compound & system & method & remark & CQ(²⁵Mg) [MHz] & EFG asymmetry parameter η & net spin within the atom's Voronoi cell [electrons] \\
\hline
periclase (MgO) & H at an interstitial site paired with H at an interstitial site, charge -1, spin 1/2, about D2h symmetry, nucleus: Mg with 6 O at 2.05 to 2.12 Å, 3.88 Å from the atom with the most spin, mean of 4 alike & DFT-HSE06 & this charge is never the stable one & -1.88 & 0.00 & 0.001 \\